DFT results

Crystal, Symmetry, System, Functional, Remark, Result
Al1 As4 In5 P2, P1, -, PBEsol, -, formation enthalpy -0.24 eV/atom
HfZr2PtAu2Al3, Amm2, "Ni substituting for Au, 1 in 8", PBEsol, -, density of states within about 0.4 eV of the Fermi energy 0.469 states/eV per atom
Cs1 Sb1 Sn1, C2/m, "(110)-oriented surface, film thickness 8.4 Å", vdW-DF3-opt1, -, E_vac − E_VBM 3.74 eV
La4 N4 Pd1 Pt1, Cmmm, -, HSE06, doubtful: it includes the strain energy of another functional's geometry, ΔE_mix vs. I4/mmm La2PtN2 and I4/mmm La2PdN2 -1.180 meV atom⁻¹
Al4 Sc1 Ta1, F-43m, "neutral Ta-site vacancy, supercell of 24 atoms", PBEsol, doubtful, density of states within about 0.4 eV of the Fermi energy 0.298 states/eV per atom
NbIr, Pmma, "Cu substituting for Nb (site 2 of 2), 1 in 12", AM05, doubtful: it includes the strain energy of another functional's geometry, substitution energy 1.19 eV
Pd1 Sc1 Si1, Pnma, "(001)-oriented surface, film thickness 11.2 Å", r2SCAN, -, electron work function 3.35 eV
Ca1 Ni4 Sb2, P42/mnm, -, PET-OMat-S (machine-learned potential), -, formation enthalpy -0.32 eV/atom